Task: estimate the a collision-limit estimate on r2SCAN-D4//PBE0-D3(BJ) result for the gas-phase reaction Mo(CO)5(thf) → Mo(CO)5 + THF (thf: tetrahydrofuran) (remark: not checked against measurements).
Answer: log10 of the upper-bound first-order rate constant (s⁻¹) in the high-pressure limit at 200 °C 6.7, log10 of the upper-bound first-order rate constant (s⁻¹) in the high-pressure limit at 300 °C 8.8 and log10 of the upper-bound first-order rate constant (s⁻¹) in the high-pressure limit at 400 °C 10.2

Task: estimate the B2GP-PLYP-D3(BJ)//ωB97X-D3(BJ) result for the gas-phase dissociative ionization e⁻ + VH4 → VH3 + H⁺ + 2 e⁻ (remark: not checked against measurements).
Answer: thermochemical threshold at 0 K 15.20 eV

Task: estimate the RPBE result for Cu self-diffusion along the coincidence interface of Cu(111) with bcc Ta(110) (matched at 14:10 surface cells, rotated by 10.2°, Ta strained by 3.1% and -2.7%) (remark: the same calculation in r2SCAN missed its lab check; an idealized interface).
Answer: vacancy formation energy of Cu 0.58 eV and Cu self-interstitial formation energy 1.21 eV

Task: estimate the DLPNO-CCSD(T)/CBS//B3LYP-D4 plus ωB97M-V/SMD solvation result for the aqueous Si-Si bond oxidation reaction Si(OH)F2-SiH3 + H2O2 (cluster model of silicon) (multistep oxidation in 1 M etchant with 3 extra explicit solvent waters) (remark: this method missed its lab check).
Answer: ΔG‡(25 °C, largest rise from reactants or any earlier minimum) 78.7 kJ/mol and log10 of the per-bond transition state theory rate in s⁻¹ at 25 °C in 1 M etchant -1.0

Q: What does HSE06 ΔSCF on r2SCAN+rVV10 geometries give for an O atom (in O3; bonded to O, and to C of the surface) of reacted O3 (turned into CH3O3 (with CH3 from the slab, on Si)) on (101) surface of α-cristobalite SiO2 with Si-CH3 groups at a coverage of 4.9 nm⁻² (coverage = 0.61/nm2) (remark: its lab check passed, but had no case like this; other products may be lower; less sure, as electrons probably drifted into a level that the hole pulls down)?
A: The E_B(O 1s) (adsorbate-free surface E_vac = 0, calibrated to one experimental line) is 539.10 eV and the E_B(O 1s) − E_B(substrate O 1s) is 2.36 eV.

Q: What does r²SCAN give for cleavage on the (211) plane of Si (Fd-3m) (a cut that shares one atomic plane's atoms between the two sides)?
A: The elastic stiffness C′_33 (x′_3 along the plane normal) is 198 GPa.

Task: estimate the r2SCAN+rVV10 on rev-vdW-DF2 geometries result for an ordered monolayer of the thiol C11H24OS (R-SH → RS* + H*, R = 11-hydroxyundecyl, H* on a surface anion) on bare monoclinic WO3(001) (3.69 molecules per nm², 2 per cell) (remark: not checked against measurements; protons moved, so the layer isn't quite the equation's product).
Answer: average reaction energy per adsorbate (uncoated surface and gas as reference, negative = favourable) -1.99 eV

Task: estimate the r2SCAN-D4//PBE0-D3(BJ) result for the gas-phase reaction CoCp(CO)(OH2) → CoCp(CO) + H2O (remark: this method missed its lab check; a ground state's spin is unsure).
Answer: DH_298 (bond dissociation enthalpy) 28.4 kJ/mol

Q: What does r²SCAN give for an extra Ru atom in amorphous sp²-bonded BN (mean over cells' lowest sites) (remark: not checked against measurements; the glass is a bond-switching model; inside a band)?
A: The (2+/1+) thermodynamic transition level above the valence band edge is -0.04 eV.

Task: estimate the PBEsol on HSE06 geometries result for Cr on Ga's site in beta-Ga2O3 (C2/m) (charge +2, spin 1/2, on the Ga site with 4 O at a mean 1.84 Å, about Cs symmetry, nucleus: O with 1 Cr at 1.71 Å and 2 Ga at 1.92 to 2.13 Å, 1.71 Å from the atom with the most spin, mean of 2 alike).
Answer: ¹⁷O isotropic hyperfine coupling constant 3.39 MHz, ¹⁷O anisotropic HFCC A_aniso (A∥ = A_iso + 2A_aniso) -8.66 MHz and Voronoi atomic spin population ρ 0.018 electrons

Task: estimate the LAK on r2SCAN geometries result for an O atom (bonded to 3 In and 1 Zn; 3.91 Å from the defect) at interstitial H (charge +1; as a hydroxyl; nearest metals In at 2.5 Å, In at 2.5 Å, In at 3.0 Å, In at 3.0 Å and In at 3.0 Å) in amorphous In-Ga-Zn oxide (In:Ga:Zn = 5:1:3) (remark: such values missed their lab check; a learned potential made the glass).
Answer: C_Q(¹⁷O) 1.19 MHz

Task: estimate the optB88-vdW//PBE0-D3(BJ) result for the gas-phase reaction Ti(N(CH3)2)2Cl2 → Ti(N(CH3)2)2Cl + Cl (remark: not checked against measurements).
Answer: ΔH_298K of reaction 459.5 kJ/mol

Task: estimate the r²SCAN result for wurtzite AlN with 25% Ca and 12.5% Ta on the cation sublattice (fully relaxed Al30Ca12Ta6N48 supercell, one special quasi-random structure) (remark: not checked against measurements).
Answer: a 3.318 angstrom and cell length c 5.205 angstrom

Task: estimate the RPBE ΔSCF on r2SCAN+rVV10 geometries result for a C atom (in CH3Zn; bonded to 3 H and Zn) of reacted ZnMe2 (split into CH3Zn (on Ir) and CH3 (on Ir)) on Ir(111)-(2×2) with 0.25 ML of O in fcc sites (coverage = 0.98/nm2) (remark: not checked against measurements; other products may be lower).
Answer: core-level C 1s binding-energy shift (relative to C bonded to 3 H and Zn in gaseous ZnMe2, after adding the adsorbate-free surface's work function) -1.27 eV

Task: estimate the r2SCAN+rVV10 result for the reaction Si-H + HCl → Si-Cl + H2 of one molecule with one Si-H bond in hydrogenated amorphous silicon-carbon alloy (a-SiC:H) with 42 at.% H (model composition Si40C44H60) (at one 1.49 Å Si–H bond selected for a low transition-state energy, attacked Si coordinated by 1 H and 3 C, leaving H by 1 Si) (remark: not checked against measurements; the glass is a bond-switching model).
Answer: initial-state energy (molecule next to the bond) referenced to the free gas and the bare glass -0.18 eV

Q: What does PBEsol give for charge-compensated Pr-doped tetragonal ZrO2 (P42/nmc) with Pr on 6.25% of cation sites and vacancies on 1.56% of O sites (fully relaxed Zr30Pr2O63 supercell, one special quasi-random structure) (remark: not checked against measurements)?
A: The smallest pseudocubic lattice constant is 5.101 angstrom, the second-longest pseudocubic lattice parameter is 5.104 angstrom and the long-axis lattice parameter of the pseudocubic cell is 5.192 angstrom.

Task: estimate the HSE06 result for the Ga–vacancy pair moving on the In sublattice in zinc-blende indium monophosphide (path: the lowest for long-range travel, charge -3) (remark: the same calculation in r2SCAN missed its lab check).
Answer: lowest principal value of the elastic dipole difference, saddle point minus orientation-averaged ground state (positive = expansive) -3.7 eV, intermediate principal value of the saddle-point elastic dipole tensor relative to the orientation-averaged ground state (positive = expansive) -1.9 eV and max. principal value of the migration dipole tensor, transition state minus orientational average of the ground state (> 0 for expansion) 4.6 eV

Task: estimate the PBEsol result for Hf0.5Zr0.5O2 (polar orthorhombic Pca2₁) doped with La on 6.25% of the cation sublattice and charge-balanced by vacancies on 1.56% of O sites (Hf15Zr15La2O63 SQS supercell, one configuration, matched to the polar phase's (001) plane at +2% biaxial strain, own lowest-energy orientation) (remark: not checked against measurements).
Answer: computed band gap (counting any defect levels) 3.51 eV

Q: What does RPBE give for an ordered alloy with C substituting for 1 of 8 As atoms in gallium monoarsenide (GaAs) (F-43m, No. 216) (electrically neutral F-43m cell of Ga8As7C, tensile test along [111], fully relaxed apart from the imposed strain) (remark: not checked against measurements; earlier instabilities weren't tested)?
A: The theoretical tensile strength, taken at the first true-stress peak is 8.68 GPa, the engineering tensile strain at peak stress is 12.5 % and the relative change in theoretical tensile strength σ_th vs. the pure host is -9.3 %.

Q: What does r2SCAN+rVV10 give for the reaction WCl5 → WCl4* + Cl* (dissociative adsorption) on bare Mo(110) (1.12 nm² cell)?
A: The zero-point energy correction to the reaction energy from the separated reactants to the product is 0.00 eV.

Q: What does PBEsol give for Si substituting for Al at the metastable form of the coincidence interface of RuAl(110) with O-terminated α-quartz SiO2(0001) (1 solute per 1.26 nm², 10:6 surface unit cell match, twist angle 0°, SiO2 strain 1.1% and -1%) (remark: the same calculation in r2SCAN missed its lab check; an idealized interface, with no sites tried inside the SiO2; the partner has distorted; the clean interface may be only metastable; the interface was relaxed in a higher electronic state; the conductor would break within itself first; the fracture surfaces are metastable; the bare oxygen-rich face may have a lower form)?
A: The free-surface minus interface segregation energy per solute atom (Rice-Wang, negative = embrittling), with the solute on the RuAl fracture surface is 0.11 eV.

Task: estimate the LC-ωPBE-D3(BJ)/SMD//B3LYP-D4 result for the wet-etch step in which aqueous OH⁻ breaks the SiF2-Si bond on a Si(100)-like edge of the H-capped Si10 cage (with 3 extra explicit water molecules and 1 M etchant, via an associative route) (remark: this method missed its lab check; no saddle was found, so a constrained structure stands in for it).
Answer: Gibbs free energy of the first transition state (Si-O bond formation and H transfer) relative to the separated reactants at 25 °C 44.1 kJ/mol and Gibbs free energy ΔG at 25 °C of the second transition state, in which the Si–Si bond breaks, referenced to infinitely separated reactants -10.3 kJ/mol

Task: estimate the LAK on r2SCAN geometries result for an O atom (bonded to 1 In, 2 Ga and 1 Zn at 1.84 to 2.22 Å) in melt-quenched amorphous InGaZnO4 (quench rate 3 K/ps) (pristine, quenched model 4) (remark: such values missed their lab check; a learned potential made the glass).
Answer: C_Q(¹⁷O) 1.83 MHz

Q: What does r2SCAN molecular dynamics give for the recoil ejection of H from the surface of rearranged NH2/NH-functionalized a-Si3N4 surface (outermost H coordinated to 1 N of the surface, one run after a 5.724 eV kick straight out along the normal, lateral cell area 1.16 nm², 0 K) (remark: a learned potential made the glass)?
A: The displacement of H along the outward surface normal after 1.74 fs is 0.53 angstrom, the displacement of H along the outward surface normal after 4.16 fs is 1.03 angstrom, the displacement of H along the outward surface normal after 8.98 fs is 1.52 angstrom, the displacement of H along the outward surface normal after 16.58 fs is 2.02 angstrom and the displacement of H along the outward surface normal after 24.5 fs is 2.53 angstrom.

Q: What does r2SCAN+rVV10 with HSE06 band edges give for the Si(Se) defect in 2H-molybdenum(IV) selenide (P63/mmc, No. 194)?
A: The zero-phonon line for electron capture in charge state 0 is 0.81 eV.

Task: estimate the HSE06 + transition-state theory with r2SCAN prefactors result for an O vacancy in amorphous Ga-Zn oxide (Ga:Zn = 1:1) (162-atom sample no. 1) (remark: a learned potential made the glass; not checked against measurements).
Answer: E_a of defect diffusion in charge state +2, 100–400 °C 1.94 eV and log10 of the diffusion pre-exponential factor D_0 in cm²/s, charge state +2, 100 to 400 °C -0.4

Task: estimate the r2SCAN+rVV10 result for Ruddlesden-Popper Ba4Sn3O10 (stress-free, space group I4/mmm) (remark: not checked against measurements).
Answer: effective number of nearest neighbors around Sn 6, maximum displacement of tin atoms from their ideal sites 0.02 angstrom and maximum displacement of oxygen atoms from their ideal sites 0.02 angstrom

Q: What does transition-state theory on ωB97M-V//r2SCAN+rVV10 give for the reaction O-H* + InMe3 → O-InMe2* + CH4 (first ligand exchange) on hydroxylated (0001) surface of α-Al2O3 with a bridging OH density of 15.3 nm⁻² (surface cell area 1.37 nm²) (remark: r2SCAN+rVV10 missed its lab check on barriers)?
A: The log₁₀ of the first-order rate constant for reaction from the adsorbed state, in s⁻¹, at 400 °C is 4.9.

Q: What does PBEsol give for the band of the Ge-H stretch of GeH bonded to three Si (one mode per cell) at the reacting site before the step Si-H* + MoO2Cl2 → Si-MoO2Cl* + HCl on hydrogen-covered (100) face of Si0.5Ge0.5 (2×1 phase, one H bound to each dimer atom) (1.2 nm² supercell) (remark: not checked against measurements; one random arrangement of the alloy)?
A: The infrared intensity I_⊥ (per cell, field perpendicular to the surface plane) is 27 km/mol.

Q: What does r2SCAN+rVV10//rev-vdW-DF2 give for the Rh(CO)4* fragmentation step giving Rh(CO)3* + CO* on an Rh(111) slab (remark: the same calculation in rev-vdW-DF2 missed its lab check; a ligand is bound by another atom than usual; no saddle, as the path falls straight to the products; the slab's lower magnetic state isn't used)?
A: The maximum energy along the proposed reaction path, relative to the adsorbed reactant is 0.03 eV.

Q: What does r2SCAN+rVV10//rev-vdW-DF2 give for SiClOH(ads) → OH(ads) + SiCl(ads) on Mo5Si3(110) with Si termination (remark: the same calculation in rev-vdW-DF2 missed its lab check)?
A: The energy barrier for the surface reaction from the adsorbed initial state is 0.97 eV.

Q: What does ωB97M-V//PBE0-D3(BJ) give for the gas-phase reaction PMe3 + NH3 → PMe2(NH2) + CH4 (remark: not checked against measurements)?
A: The ΔH_298K for the reaction is -22.7 kJ/mol, the Gibbs free energy change of the reaction at 298 K and 1 bar is -24 kJ/mol, the Gibbs free energy change of the reaction at 500 K and 1 bar is -26 kJ/mol and the Gibbs free energy change of the reaction at 700 K and 1 bar is -27 kJ/mol.